Computed values

BaSn4Sb2 [R-3m, rhombohedral], V_{Sn}[0] defect (4-fold site), 28-atom cell by MS0 (remark: doubtful) -> average DOS within approximately ±0.4 eV of the Fermi level 0.403 states/eV per atom
MnCo2Al [Fm-3m, cubic] by DFT-r2SCAN (remark: doubtful: two programs disagree under PBEsol) -> average DOS within approximately ±0.4 eV of the Fermi level 0.740 states/eV per atom
Zn2Si [Fm-3m, cubic] by DFT-PBEsol -> average DOS within approximately ±0.4 eV of the Fermi level 0.267 states/eV per atom, polycrystalline shear modulus in the Voigt-Reuss-Hill approximation 32.14 GPa, modulus of elasticity (Hill average) 85.45 GPa, C11 116.5 GPa, C12 66.92 GPa, C44 38.21 GPa
Sr2Pd4Zn3Al [P-4m2, tetragonal] by DFT-r2SCAN -> average DOS within approximately ±0.4 eV of the Fermi level 0.356 states/eV per atom